{"compound": "bare Cu(111) vs. methylated a-SiO2 as a SiOCH model (2.8 nm⁻² Si-CH3, 1.4 nm⁻² OH)", "system": "initial uptake of RuO4 after the inhibitor (dimethylamino)dimethyl(octyl)silane (100 Pa; a full layer wherever it stays), P_prec = 10 Pa", "method": "transition-state theory on optB88-vdW//r2SCAN+rVV10 (no better than guessing on published processes)", "remark": "r2SCAN+rVV10 missed its lab check on sticking probabilities; first steps on ideal surfaces, not a film's selectivity; one patch of a glass that a learned potential made; the slab may have a lower form; this approach missed its lab check on selectivity; uptake on Cu(111) may be too high; uptake on SiOCH may be too low", "log10 of the uptake rate ratio of Cu(111) to SiOCH at 150 °C": 8.9}